amorphous SiO2 surface with an OH density of 4.1 nm⁻², reaction O-H* + Ru(EtCp)(dmpd) → O-Ru(EtCp)* + Hdmpd (Ru(EtCp)(dmpd) = (2,4-dimethylpentadienyl)(ethylcyclopentadienyl)ruthenium) at a full inhibitor layer of acetic acid (bound by AcOH + OH* → C2H3O2* + H2O; 3.4 per nm²), less one molecule per cell,, surface cell area 1.45 nm², p = 10 Pa; transition-state theory on r2SCAN+rVV10 (remark: not checked against measurements; one patch of a glass that a learned potential made; the slab has a lower form; with estimated vibrations); log10(r_net / s⁻¹) per site at 150 °C, competing reactions neglected -9.3; log10(r_net / s⁻¹) per site at 250 °C, competing reactions neglected -7.8; log10(r_net / s⁻¹) per site at 350 °C, competing reactions neglected -6.8